An O atom (of a hydroxyl; neighbours Ga at 1.95 Å (which has 5 O), In at 2.18 Å (6 O), In at 2.51 Å (5 O); H at 0.982 Å; 0.98 Å from the defect) at interstitial H (charge -1; as a hydroxyl; nearest metals Ga at 2.5 Å, In at 2.6 Å, In at 2.7 Å, In at 3.0 Å and In at 3.2 Å) in non-crystalline In–Ga–Zn oxide with [In]:[Ga]:[Zn] = 2:3:1 was studied in DFT-r2SCAN (remark: such values missed their lab check; a learned potential made the glass; it may ionize in a larger cell; metals trap two of the electrons, and in HSE06 such forms are almost never as stable as charge +1; the sign means little, as η is near 1), where its ¹⁷O quadrupole coupling C_Q (eQV_zz/h) equals 5.84 MHz and its asymmetry parameter of the nuclear quadrupole interaction equals 0.96. Within DFT-r2SCAN, an O atom (bonded to 1 Ga and 3 Zn; 3.00 Å from the defect) at an O vacancy (charge 0; the missing O was bonded to 2 Ga and 1 Zn; nearest metals Ga at 1.2 Å, Ga at 1.7 Å, Zn at 2.7 Å, Ga at 3.1 Å and Zn at 3.3 Å) in amorphous Ga-Zn oxide (Ga:Zn = 1:1) (remark: such values missed their lab check; a learned potential made the glass) is found to have a ¹⁷O quadrupole coupling C_Q (eQV_zz/h) of 2.86 MHz and an asymmetry parameter of the nuclear quadrupole interaction of 0.41. Within HSE06 on r2SCAN geometries, an O atom (bonded to 2 In and 1 Ga; 2.36 Å from the defect) at an O vacancy (charge +2; the missing O was bonded to 3 In and 1 Ga; nearest metals In at 2.1 Å, Ga at 2.4 Å, In at 2.5 Å, In at 2.7 Å and Ga at 3.3 Å) in amorphous indium-gallium oxide (3:1 In:Ga) (remark: such values missed their lab check; a learned potential made the glass) is found to have a ¹⁷O quadrupole coupling C_Q (eQV_zz/h) of 5.39 MHz. Within DFT-r2SCAN, an O atom (bonded to 3 In; 2.72 Å from the defect) at interstitial H (charge +1; as a hydroxyl; nearest metals Ga at 2.4 Å, In at 2.6 Å, Ga at 2.7 Å, In at 2.7 Å and Ga at 2.8 Å) in amorphous indium-gallium oxide (2:1 In:Ga) (remark: such values missed their lab check; a learned potential made the glass) is found to have a ¹⁷O quadrupole coupling C_Q (eQV_zz/h) of 2.51 MHz and an asymmetry parameter of the nuclear quadrupole interaction of 0.52. Within DFT-r2SCAN, an O atom (bonded to 1 Ga and 2 Zn; 3.19 Å from the defect) at an O vacancy (charge 0; the missing O was bonded to 3 Ga; nearest metals Ga at 1.3 Å, Ga at 1.8 Å, Ga at 2.9 Å, Zn at 3.4 Å and Ga at 3.5 Å) in amorphous gallium-zinc oxide (2:1 Ga:Zn) (remark: such values missed their lab check; a learned potential made the glass; includes a lasting rearrangement of the glass) is found to have a ¹⁷O quadrupole coupling C_Q (eQV_zz/h) of 3.93 MHz and an asymmetry parameter of the nuclear quadrupole interaction of 0.74. Within LAK on r2SCAN geometries, an O atom (bonded to 4 Zn at 1.86 to 1.97 Å) in amorphous In-Zn oxide (In:Zn = 1:5) (defect-free, quenched sample 6) (remark: such values missed their lab check; a learned potential made the glass) is found to have a ¹⁷O quadrupole coupling C_Q (eQV_zz/h) of -1.93 MHz. An O atom (bonded to 2 Ga and 1 Zn; 2.43 Å from the defect) at interstitial H (charge -1; as a hydroxyl; nearest metals Ga at 2.4 Å, Zn at 2.4 Å, Zn at 2.8 Å, Zn at 3.0 Å and Zn at 3.1 Å) in amorphous Ga-Zn oxide (Ga:Zn = 1:5) was studied in HSE06 on r2SCAN geometries (remark: such values missed their lab check; a learned potential made the glass; metals trap two of the electrons, and in HSE06 such forms are almost never as stable as charge +1; includes a lasting rearrangement of the glass), where its ¹⁷O quadrupole coupling C_Q (eQV_zz/h) equals 5.28 MHz. Within r2SCAN with semicore states, an O atom (bonded to 3 Zn at 1.90 to 1.96 Å) in amorphous indium-zinc oxide (1:3 In:Zn) (defect-free, quenched sample 6) (remark: such values missed their lab check; a learned potential made the glass) is found to have a ¹⁷O quadrupole coupling C_Q (eQV_zz/h) of -1.90 MHz.